## bare Cu(111), surface Cu atom (bonded to 9 Cu, and to Br of the adsorbate; level with the adsorbate-free surface's top heavy atom; one of 4 alike) beside intact adsorbed ZrBr4, coverage 1.14 per nm²
r2SCAN on r2SCAN+rVV10 geometries results
net Bader charge of the copper atom in the ground state: 0.06 e
Bader charge on core-ionised Cu, counting the hole's positive charge: 0.56 e

## *CH2CHCCH → *CH2CHCC + *H over Mo(321)
r2SCAN+rVV10//rev-vdW-DF2 results
remark: the same calculation in rev-vdW-DF2 missed its lab check
activation energy from the adsorbed reactant: 0.87 eV
transition-state energy referenced to the vapor-phase reactant: -4.60 eV

## La-substituted wurtzite GaN (8.33% cation-site substitution), (0001) film, εxx = εyy = +1%, single SQS cell (Ga44La4N48), single ferroelectric domain
LDA results
remark: the same calculation in r2SCAN+rVV10 missed its lab check
piezoelectric charge constant d33,f of a clamped film, perpendicular to the film plane: 3.42 pm/V

## amorphous InGaZnO4 quenched at 270 K/ps, O atom (bonded to 2 In and 2 Zn; 3.33 Å from the defect) at an O vacancy holding one H (charge -1; as H on metal; the missing O was bonded to 2 In and 2 Ga; nearest metals Ga at 2.1 Å, In at 2.4 Å, Ga at 2.4 Å, In at 2.8 Å and In at 3.2 Å)
HSE06 on r2SCAN geometries results
remark: such values missed their lab check; a learned potential made the glass; it may ionize in a larger cell; metals trap two of the electrons, and in HSE06 such forms are almost never as stable as charge +1; includes a lasting rearrangement of the glass
C_Q (e²qQ/h) of ¹⁷O: -3.38 MHz

## Si(001)-2×1 with H background coverage around the reaction site and one Ga surface atom at the nearest like site not bonded to that site, reaction Ge2H6(g) → GeH3* + GeH3* (dissociative adsorption) at the two atoms of one dimer (bare Si and bare Si), no H bonded to Ga, surface unit cell of 2.36 nm²
rev-vdW-DF2//r2SCAN+rVV10 results
remark: not checked against measurements
precursor-state adsorption energy before reaction (negative = bound): -0.61 eV
reaction energy relative to the separated reactants: -2.49 eV

## gaseous 1,3,5-C6H3F3, name: 1,3,5-trifluorobenzene
ωB97M-V//ωB97X-D3(BJ) results
remark: not checked against measurements; the ion is at best metastable
first VDE of the corresponding monoanion: 0.48 eV

## gas-phase reaction Al(CH3CH(CH2)CH3)2(iPr-amd) → Al(CH3CH(CH2)CH3)(iPr-amd) + CH3CH(CH2)CH3, iPr-amd: N,N'-diisopropylacetamidinate
r2SCAN-D4//PBE0-D3(BJ) results
remark: not checked against measurements
ΔH_298K of reaction: 312.7 kJ mol⁻¹

## gas-phase dissociation InMe2(NH3)⁺ → InMe2⁺ + NH3
ωB97M-V//ωB97X-D3(BJ) results
remark: not checked against measurements
reaction energy for dissociation at 0 K: 1.29 eV

## hydrogen-terminated silicon (100)-(2×1) with one hydrogen atom at each end of every dimer, band of the antisymmetric C-H stretch of CH3 bonded to N (the lower in wavenumber of 2 such; 5 modes per cell) at the reacting site after the step Si-H* + Hf(NEtMe)4 → Si-Hf(NEtMe)3* + HNEtMe, in-plane cell area of 1.2 nm²
r2SCAN+rVV10 results
remark: not checked against measurements; this method's intensities are noisy on Si and Ge, and weak ones by twofold or more; the product may have lower forms
infrared intensity I⊥ (per cell, field perpendicular to the surface plane): 44 km/mol

## clean monoclinic HfO2(001) surface, etch step CF3I(g) → CF3 (on 1 O) + I (on 2 Hf) (CF3I breaking its C-I bond), surface area of 1.06 nm² per cell
transition-state theory on HSE06-D3(BJ)//r2SCAN+rVV10 results
remark: not checked against measurements; the surface is metastable, as it has a lower form
log10 of the pseudo-first-order rate constant in s⁻¹ per free site, from the gas at 1 Torr and 250 °C: -10.0
log10 of the pseudo-first-order rate constant in s⁻¹ per free site, from the gas at 1 Torr and 600 °C: -5.5
log10 of the unimolecular rate constant in s⁻¹ at 25 °C, adsorbed state to transition state: -19.2
log10 of the unimolecular rate constant in s⁻¹ at 250 °C, adsorbed state to transition state: -5.7
log10 of the unimolecular rate constant in s⁻¹ at 600 °C, adsorbed state to transition state: 1.6

## amorphous Al2O3 surface bearing 7.2 OH groups per nm², reaction O-H* + CoCp2 → O-Co(C5H5)* + CpH (CoCp2 = bis(cyclopentadienyl)cobalt), A = 1.11 nm² per cell
optB88-vdW//r2SCAN+rVV10 results
remark: r2SCAN+rVV10 missed its lab check on barriers; a spin crossing wasn't calculated; one patch of a glass that a learned potential made; the slab has a lower form
activation barrier relative to the adsorbed state: 1.30 eV
energy of the transition state with respect to the separated reactants: 0.28 eV

## the reaction CH2CHCH2* → CH2CHCH* + H* on Rh(111)
r2SCAN+rVV10//rev-vdW-DF2 results
remark: the same calculation in rev-vdW-DF2 missed its lab check; the slab's lower magnetic state isn't used
activation energy from the adsorbed reactant: 0.50 eV

## gas-phase reaction GeMe3(NHtBu) → GeMe3 + NHtBu
a collision-limit estimate on ωB97M-V//PBE0-D3(BJ) results
remark: not checked against measurements
common logarithm of an upper bound on the high-pressure-limit rate constant in s⁻¹ at 200 °C: -17.9
common logarithm of an upper bound on the high-pressure-limit rate constant in s⁻¹ at 300 °C: -11.3
common logarithm of an upper bound on the high-pressure-limit rate constant in s⁻¹ at 400 °C: -6.7

## Cu2O in Pn-3m, Si on Cu's site, with the pure elements as reservoirs
HSE06 results
remark: not checked against measurements
formation energy ΔEf with the Fermi level at the center of the bandgap: 0.71 eV
stable charge state q at midgap EF: 1 e
formation energy (charge +2, Fermi level at VBM): -0.32 eV
formation energy (charge +1, Fermi level at VBM): -0.30 eV

## carbon-doped oxide (SiCOH) with two CH3 for every three Si (amorphous Si27C18O45H54 model), reaction Si-O + NH3 → Si-NH2 + H-O of one molecule with one Si-O bond, before reaction, molecule next to a 1.61 Å scissile bond chosen as representative, where the attacked silicon has 4 O ligands and the leaving oxygen binds 2 Si at 145° to the bond
r2SCAN+rVV10 results
remark: the glass is a bond-switching model
q_Bader(attacked Si): 3.28 e
net atomic charge of the leaving O from Bader analysis: -1.64 e
Bader charge on the N atom of the molecule: -1.20 e
q_Bader(transferred H): 0.39 e

## monoclinic (P21/c) ZrO2 with La on 3.12% of the cation sites and F on 1.56% of the anion sites, stress-free, one quasi-random Zr31LaO63F cell
r2SCAN+rVV10 results
mass density: 5.848 g/cc
ω_eff of the polar phonons: 341 cm^-1

## isolated neutral Ti–Ge atom pair, lowest electronic state found, classical scattering, repulsive part of the potential, vs. center-of-mass energy
scalar-relativistic LDA results
remark: not checked against measurements
diffusion cross-section Q⁽¹⁾ at E = 100 eV: 3.64 Å²
diffusion cross-section Q⁽¹⁾ at E = 300 eV: 2.20 Å²
diffusion cross-section Q⁽¹⁾ at E = 1000 eV: 1.11 Å²
diffusion cross-section Q⁽¹⁾ at E = 3000 eV: 0.564 Å²

## gaseous MoF4Cl2, name: dichlorotetrafluoromolybdenum
r2SCAN-D4//ωB97X-D3(BJ) results
remark: not checked against measurements
IP_vert: 11.99 eV
adiabatic ionisation potential (AIP): 11.07 eV
EA_vert: 3.67 eV
adiabatic electron affinity Eea: 4.08 eV
first VDE of the corresponding monoanion: 4.19 eV

## non-crystalline In-Ga oxide of metal composition In:Ga = 3:1, In atom (bonded to 6 O; 2.63 Å from the defect) at interstitial H (charge +1; as a hydroxyl; nearest metals Ga at 2.4 Å, In at 2.5 Å, Ga at 2.5 Å, In at 2.5 Å and In at 2.6 Å)
r2SCAN results
remark: such values missed their lab check, which had only other elements; a learned potential made the glass; the structure isn't a minimum in HSE06
¹¹⁵In NMR quadrupolar coupling parameter C_Q: 270 MHz
asymmetry ηQ of the quadrupole coupling tensor: 0.18

## amorphous oxide with a metal composition of In:Ga:Zn = 2:1:2, Ga atom (bonded to 5 O; 2.33 Å from the defect) at interstitial H (charge -1; as a hydroxyl; nearest metals Ga at 2.3 Å, In at 2.4 Å, In at 2.6 Å, Zn at 2.7 Å and In at 2.9 Å)
HSE06 on r2SCAN geometries results
remark: such values missed their lab check; a learned potential made the glass; metals trap two of the electrons, and in HSE06 such forms are almost never as stable as charge +1
C_Q (e²qQ/h) of ⁷¹Ga: -40.2 MHz

## breakup of surface-bound SiI3OC(CH3)(CHC(CH3)(O)) into surface-bound acac and SiI3 fragments on the IrSi(011) slab terminated by silicon (bulk cell edges b < a < c), acac: acetylacetonate
harmonic transition-state theory on rev-vdW-DF2 results
remark: this method missed its lab check on barriers; a lower, chelated state may have been missed; only an estimate, as no saddle converged; further bonds break past the saddle
log10 of the rate constant of the forward reaction in s⁻¹ at 200 °C: 4.2
log10 of the rate constant of the forward reaction in s⁻¹ at 300 °C: 5.6
log10 of the rate constant of the forward reaction in s⁻¹ at 400 °C: 6.6

## adlayer of Cp on Si-terminated hexagonal MoSi2(10-11), in-plane cell area 1.07 nm²
r2SCAN+rVV10//rev-vdW-DF2 results
remark: not checked against measurements; the surface itself rearranges
average formation energy per adsorbate with respect to CH4 and H2 gases, 4.7 adsorbates/nm²: 6.56 eV

## C40 vanadium disilicide, Fuchs–Sondheimer p = 0, no grain-boundary scattering, averaged over orientations
PBEsol + a Boltzmann size-effect model results
remark: not checked against measurements; its bulk resistivity comes from a calculation that missed its lab check
ρ_film (5 nm, 295 K): 69.0 μΩ-cm
ρ_film (10 nm, 295 K): 59.8 μΩ-cm
ρ_film (20 nm, 295 K): 55.3 μΩ-cm
ρ_film (50 nm, 295 K): 52.7 μΩ-cm

## non-crystalline In-Ga oxide of metal composition In:Ga = 2:1, O atom (bonded to 2 In and 1 Ga; 3.06 Å from the defect) at an O vacancy holding one H (charge -1; as H on metal; the missing O was bonded to 2 In and 1 Ga; nearest metals In at 1.8 Å, In at 2.2 Å, Ga at 2.9 Å, Ga at 3.2 Å and Ga at 3.2 Å)
HSE06 on r2SCAN geometries results
remark: such values missed their lab check; a learned potential made the glass; it may ionize in a larger cell; metals trap two of the electrons, and in HSE06 such forms are almost never as stable as charge +1
C_Q (e²qQ/h) of ¹⁷O: 6.35 MHz

## gaseous Ga(NMe2), name: (dimethylamido)gallium
B2GP-PLYP-D3(BJ)//ωB97X-D3(BJ) results
IP_vert: 7.98 eV

## amorphous oxide with a metal composition of In:Ga:Zn = 1:2:1, Ga atom (bonded to 4 O at 1.83 to 1.88 Å) (the higher in coupling of 2 such), undefected host, quenched structure no. 2
LAK on r2SCAN geometries results
remark: such values missed their lab check; a learned potential made the glass
C_Q (e²qQ/h) of ⁷¹Ga: 11.5 MHz

## gaseous HfClBr, name: bromochlorohafnium
B2GP-PLYP-D3(BJ)//ωB97X-D3(BJ) results
remark: not checked against measurements
IP_vert: 7.97 eV
adiabatic ionisation potential (AIP): 7.39 eV
EA_vert: 1.32 eV
adiabatic electron affinity Eea: 1.39 eV
first VDE of the corresponding monoanion: 1.50 eV

## gaseous Htfac, name: trifluoroacetylacetone (enol)
r2SCAN-D4//ωB97X-D3(BJ) results
remark: not checked against measurements
IE_ad (rearranged cation structure): 9.23 eV
EA_vert: 0.33 eV
first VDE of the corresponding monoanion: 1.23 eV

## amorphous Ga2O3, O atom (bonded to 3 Ga; to 4 Ga without the defect; 2.44 Å from the defect) at an O vacancy (charge +2; the missing O was bonded to 3 Ga; nearest metals Ga at 2.1 Å, Ga at 2.1 Å, Ga at 2.3 Å, Ga at 2.7 Å and Ga at 3.1 Å)
LAK on r2SCAN geometries results
remark: such values missed their lab check; a learned potential made the glass
C_Q (e²qQ/h) of ¹⁷O: 3.63 MHz

## clean Ru(0001) surface, reaction Ta(NMe2)5 → Ta(NMe2)4* + NMe2* (Ta(NMe2)5 = pentakis(dimethylamido)tantalum) at a full inhibitor layer of aniline (bound by aniline → C6H6N* + ½ H2; 1.9 per nm²), A = 1.57 nm² per cell
rev-vdW-DF2//r2SCAN+rVV10 results
remark: not checked against measurements
energy of the transition state with respect to the separated reactants: 1.09 eV
activation barrier relative to the adsorbed state: 2.00 eV
ΔETS, inhibited minus uninhibited surface, each at its best site: 2.69 eV

## triclinic iridium ditelluride, r²SCAN geometry, a < b < c setting
r2SCAN + Boltzmann transport with a constant relaxation time results
remark: this method missed its lab check on Hall coefficients for a constant mean free path; without dispersion, so weakly bound layers or chains may lie too far apart; the mean Hall coefficient's sign depends on the scattering that is assumed; so anisotropic that a polycrystal's value can lie far from the mean
directionally averaged low-field Hall coefficient R0 at T = 295 K: -0.114 ×10⁻¹⁰ m³/C

## aqueous cleavage of the Si-N bond of Si(OH)3-NHSiH3 (a cluster model of silicon nitride) by NH2OH (by its O), plus 3 explicit H2O, etchant conc. 1 M, proceeding associatively
r2SCAN-D4/SMD//B3LYP-D4 results
remark: this method missed its lab check; the change with temperature is unreliable; ωB97M-V's Si-N barriers are far below those from measured etch rates
per-bond log10 TST rate (rate in s⁻¹) for 1 M etchant at T = 80 °C: 1.0